Crystal; Space group; System; Functional; Remark; Result
bare, unpassivated (10-10) AlN; -; "N atom (bonded to H and 2 C, and to Al of the surface; donating an H bond to N) of intact adsorbed HNMe2, surface coverage 1.08 nm⁻²"; HSE06 ΔSCF on r²SCAN+rVV10 geometries; not checked against measurements; core-level N 1s binding-energy shift (relative to N bonded to H and 2 C in gaseous HNMe2) 0.46 eV
ordered Hf0.5Zr0.5O2; Pc, no. 7; Cu_Hf, polar orthorhombic phase, Hf and Zr in alternate (001) planes, charge +2, spin 3/2, about C1 symmetry, nucleus: Cu with 4 O at 1.80 to 1.87 Å, part of the defect, 2.78 Å from the atom with the most spin; HSE06; "transition-metal guests' couplings missed their lab check; a lower, rearranged state exists"; "isotropic hyperfine coupling constant a_iso for ⁶³Cu -5.22 MHz; ⁶³Cu anisotropic hyperfine constant b (A∥ = a + 2b) 1.24 MHz"
clean Ru(0001) surface; -; "N atom (bonded to 2 C and Mo, and to Ru of the surface; one of 3 alike) of intact adsorbed Mo(NMe2)4, surface coverage 0.99 nm⁻²"; PBEsol ΔSCF on r²SCAN+rVV10 geometries; its lab check passed, but had no case like this; BE(N 1s) relative to the Fermi edge with single-line experimental calibration 399.15 eV
layered hexagonal (held flat) GaN with Zn on 8.33% of the cation sites and Si on 8.33% of the cation sites; -; stress-free, one quasi-random Ga40Zn4Si4N48 cell; r²SCAN+rVV10; -; "effective coordination of N atoms 3.6; d_mean(N), bond length 1.928 angstrom"
amorphous InGaZnO4; -; "O atom (bonded to 2 In and 1 Ga; 3.40 Å from the defect) at an O vacancy holding one H (charge +1; as H on metal; the missing O was bonded to 3 In and 1 Zn; nearest metals Zn at 1.8 Å, In at 2.1 Å, In at 2.4 Å, In at 2.5 Å and Ga at 3.6 Å)"; LAK on r²SCAN geometries; "such values missed their lab check; a learned potential made the glass"; ¹⁷O NMR quadrupolar coupling parameter C_Q 4.77 MHz
AlH(CH3)2* + RhF6* → AlH(CH3)2F* + RhF5* step on the (110) surface of RhAl with mixed Al/Rh termination; -; -; harmonic transition-state theory on r²SCAN+rVV10//rev-vdW-DF2; "the same calculation in rev-vdW-DF2 missed its lab check on barriers; a bond is so stretched that an adsorbate may be little more than its pieces; only an estimate, as no saddle converged"; "log10 of the forward rate coefficient in s⁻¹ per surface site at 200 °C, for unit coverages of the reactants 12.8; log10 of the forward rate coefficient in s⁻¹ per surface site at 300 °C, for unit coverages of the reactants 12.6; log10 of the forward rate coefficient in s⁻¹ per surface site at 400 °C, for unit coverages of the reactants 12.4"
amorphous SiO2 with one OH group to six Si (modelled as Si36O75H6); -; one CO2 molecule, at one cell's lowest site, centred 2.92 Å from the nearest atom of the undisturbed glass, closest contact O to H 2.23 Å; r²SCAN on r²SCAN+rVV10 geometries; "not checked against measurements; the glass is a bond-switching model"; E_sol (vs. free gas, < 0 if bound) -0.30 eV
single Pt atom on freestanding monolayer 1H-MoSe2 with one Mo and its six coordinating Se atoms removed; -; -; RPBE on r²SCAN+rVV10 geometries; "the same calculation in r2SCAN+rVV10 missed its lab check; the empty opening is metastable"; "E_b at the lowest-energy site, relative to the free atom (positive = bound) 6.30 eV; most favourable site energy, adatom on the perfect sheet taken as zero -4.26 eV"
a-InGaZnO (In:Ga:Zn = 2:3:1) with one O atom replaced by F; -; 4-fold O site, pre-defect distances 1.86/2.06 Å to Ga and 2.20/2.23 Å to In; HISS; "a learned potential made the glass; not checked against measurements; one site in one model"; "reaction energy for filling the oxygen vacancy with ½F2 (charge state 0 → +1, Fermi level at the CBM, negative if favorable) -4.23 eV; reaction energy for filling the oxygen vacancy with ½F2 (charge state +2 → +1, Fermi level at the CBM, negative if favorable) -5.59 eV"
monoclinic Hf0.5Zr0.5O2 (P21/c) alloyed with Ge at 25% of the metal sites; -; zero stress, one Hf12Zr12Ge8O64 special quasirandom structure (SQS); r²SCAN; "not checked against measurements; the monoclinic phase is strongly distorted"; "smallest of the three pseudocubic lattice parameters 5.016 angstrom; intermediate-length cell edge in the pseudocubic setting 5.031 angstrom; longest pseudocubic lattice parameter 5.384 angstrom"
gaseous AcOtBu⁻; -; doublet, in loosely held pieces, anion of: tert-butyl acetate; ωB97X-D3(BJ); the ion is at best metastable; "algebraically smallest Hirshfeld charge of an individual oxygen atom -0.42 e; maximum Hirshfeld partial charge among the O atoms -0.40 e; spin population (Hirshfeld) of each oxygen atom 0.00"
isolated neutral He–Sc atom pair; -; lowest state found, referenced to the free atoms; scalar-relativistic Hartree-Fock; not checked against measurements; "V(r = 0.6 Å) 80.68 eV; V(r = 0.7 Å) 52.59 eV; V(r = 0.8 Å) 36.01 eV; V(r = 0.9 Å) 25.02 eV; V(r = 1 Å) 17.29 eV; V(r = 1.1 Å) 11.82 eV"